Computed values

| Crystal | Symmetry | Case | Theory | Remark | Result |
|---|---|---|---|---|---|
| Mg1 Pb2 S2 Se1 | P-3m1 | - | DFT (r2SCAN) | - | energy of formation -0.94 eV per atom |
| ordered Sn0.25Ge0.75 | Pmm2 | (110) surface plane, 10.6 Å film, hydrogen-capped | DFT (PBEsol) | - | electron affinity 3.69 eV |
| Mo1 S6 Sn1 W1 | Cm | two-dimensional (2D) nanosheet, 1 layer | mBEEF | doubtful: it includes the strain energy of another functional's geometry | energy of formation -0.44 eV per atom |
| Cr1 Mo1 | - | (110)-oriented film, about 10 Å thick, with Ti for the outermost Cr | v2-sregTM | - | work function 4.90 eV |
| ordered HfS1.6Se0.4 | C2/m | - | r2SCAN+D3(BJ) | - | mean spacing of the layers 5.967 Å |
| NbW3 | Fm-3m | (110) surface, 9.0 Å film | WC | - | work function 4.41 eV |
| As1 Pd2 Sn1 Sr1 | P4/nmm | - | v2-sregTM | - | density of states within about 0.4 eV of the Fermi level 0.478 states/eV per atom |
| Au2 Ga1 Sr1 | P63/mmc | (11-20) surface plane, 11.3 Å film | hybrid DFT (HSE06) | doubtful | density of states within about 0.2 eV of the Fermi level 0.508 states/eV per atom |
| Cu1 Sb2 U1 | P4/nmm | (100) surface plane, 8.6 Å film | v2-sregTM | - | work function 4.11 eV |
| S1 Se3 Sn1 Ti1 | Cm | two-dimensional (2D) nanosheet, 2 layers | DFT (r2SCAN) | - | density of states within about 0.2 eV of the Fermi level 0.194 states/eV per atom |
| Co3 Mn2 Si1 | Cmmm | - | DFT (PBEsol) | - | longitudinal speed of sound in a polycrystal 6.966 km/s; transverse speed of sound in a polycrystal 3.819 km/s; elastic Debye temperature 571.6 K |
| cubic monocalcium silicate perovskite | Pm-3m | Co at the Ca position, 25% Co | hybrid DFT (HSE06) | - | net spin moment of the cell 3 μB |
| Ge2 Te3 | - | Al at the Ge position (4-fold site) in a sheet, 25% Al | DFT (r2SCAN) | - | work function 5.10 eV |
| ordered GaTe0.5S0.5 | P63mc | two-dimensional (2D) nanosheet, 2 layers | r2SCAN+D3(BJ) | doubtful | electron affinity 3.70 eV |
| Ca3 Rh1 Zn3 | P-1 | Sr at the Ca position (8-fold site), 1 in 12 | DFT (PBEsol) | - | substitution energy 0.22 eV |
| Se2 Ta5 | I4/mmm | two-dimensional (2D) nanosheet, 1 layer | rev-vdW-DF2 | - | energy of formation -0.33 eV per atom |
| Ga2 O7 Si2 | P21/c | (010) surface plane, 4.7 Å film | hybrid DFT (HSE06) | - | calculated band gap 4.29 eV |
| C54 titanium disilicide | Fddd | (110) surface plane, 6.2 Å film | rMS-RPBEl | doubtful: it includes the strain energy of another functional's geometry | surface energy 2.05 J/m² |
| As2 Hg1 | P-3m1 | (11-20) surface plane, 7.4 Å film | vdW-DF3-opt2 | - | electron affinity 4.15 eV |
| Cu2 Mg1 Zn6 | C2/m | - | MS-PBEl | - | density of states within about 0.4 eV of the Fermi level 0.262 states/eV per atom |
| Ti1 V2 | - | (10-10)-oriented film, about 13 Å thick, with Nb for the outermost V | hybrid DFT (HSE06) | - | calculated band gap 0.00 eV |
| La3HfBi5 | P63/mcm | Ta substituting for Hf, 1 in 4 | DFT (PBEsol) | - | density of states within about 0.4 eV of the Fermi level 0.363 states/eV per atom |
| Sn1 Ti1 Zr2 | P4/mmm | neutral Ti vacancy, 32-atom cell | DFT (r2SCAN) | - | mean outward shift of the defect site's first shell of neighbours -0.006 Å; largest shift of a host atom 0.047 Å |
| Cl6 Li1 Pb1 Rb1 | P312 | neutral Kr in an interstitial position, 27-atom cell | hybrid DFT (HSE06) | - | calculated widest gap near the Fermi level 4.240 eV; calculated gap between filled and empty levels 2.917 eV |
| Fe2 Ge1 | - | (10-10)-oriented film, about 11 Å thick | BLYP | - | net moment 1.40 μB per atom |
| TaNbVW9 | Imm2 | - | hybrid DFT (HSE06) | - | energy of formation -0.08 eV per atom |
| Fe2 Nb1 Ti3 | P4/mmm | - | DFT-LDA | - | density of states within about 0.2 eV of the Fermi level 0.704 states/eV per atom |
| ordered LaAs0.5Sb0.5 | P63/mmc | (11-20) surface plane, 8.8 Å film | DFT (PBEsol) | - | surface energy 0.94 J/m² |
| wolframite-type FeVO4 | P2/c | (001) surface, 9.5 Å film | DFT-LDA | not the ground state | net moment 0.80 μB per atom |
| Ag1 Cu2 Mg1 | I4/mmm | (100) surface plane, 5.8 Å film | hybrid DFT (HSE06) | doubtful: it includes the strain energy of another functional's geometry | surface energy 1.05 J/m² |
| As1 F1 O1 | Cc | Si at the As position, 1 in 12 | rVV10 | - | net spin moment of the cell 1 μB |
| Co1 Ge1 Nb1 | Pnma | - | PET-OMat-S (machine-learned potential) | - | volume 14.3 Å³ per atom |